First-principles data

Sc4GeSe2S [P2/m] | r2SCAN | formation energy per atom: -1.75 eV/atom
Pb3SSe2 [C2/c, #15] | r2SCAN | formation energy per atom: -0.68 eV/atom
Sn2GeSi [Pmm2, #25] | HSE06 (remark: doubtful: it includes the strain energy of another functional's geometry) | formation energy per atom: 0.13 eV/atom
In3Al3PSb5 [P3m1] | HSE06 (remark: doubtful: it includes the strain energy of another functional's geometry) | formation energy per atom: -0.25 eV/atom